Simulation summary

| Compound | Symmetry | Method | Splitting of the top two valence bands [eV] |
|---|---|---|---|
| monoclinic SrTeS2 | C2/c | r²SCAN+rVV10 | 0.00 |
| BaCe(AsO4)2 | P-3 | DFT (r2SCAN) | 0.00 |
| triclinic Ag7NbS6 | P1 | DFT (r2SCAN) | 0.09 |
| monoclinic CuMgCl3 | P21/m | r²SCAN+rVV10 | 0.05 |
| triclinic C36H28N2NiO2 | P-1 | r²SCAN+rVV10 | 0.49 |
| monoclinic Na2Ca3HfO6 | C2/m | DFT (r2SCAN) | 0.00 |
| rhombohedral Na2InGaF6 | R3 | DFT (r2SCAN) | 2.87 |
| NaLi6BiO6 | R-3m | DFT (r2SCAN) | 0.02 |
| Y3CuSiSe7 | P63 | DFT (r2SCAN) | 0.00 |
| rhombohedral NaLi2SbCl6 | R3 | DFT (r2SCAN) | 0.98 |
| tetragonal Cs5CuO2Se | P4/mmm | r²SCAN+rVV10 | 0.00 |
| CsLiMgS2 | C2/m | r²SCAN+rVV10 | 0.00 |